First-principles data

At the r2SCAN meta-GGA level, an In atom (bonded to 6 O at 2.11 to 2.34 Å) in InGaZnO4 in a low-density amorphous state at 5.53 g/cm³ (defect-free quenched configuration #8) (remark: such values missed their lab check, which had only other elements; a learned potential made the glass; the sign means little, as η is near 1) shows a quadrupole coupling C_Q of ¹¹⁵In of -204 MHz and a field-gradient asymmetry η of 0.94.
According to r2SCAN with semicore states, an In atom (bonded to 6 O at 2.11 to 2.29 Å) in In2O3 in the amorphous phase (defect-free quenched configuration #1) (remark: such values missed their lab check, which had only other elements; a learned potential made the glass; the sign means little, as η is near 1) has a quadrupole coupling C_Q of ¹¹⁵In of 143 MHz.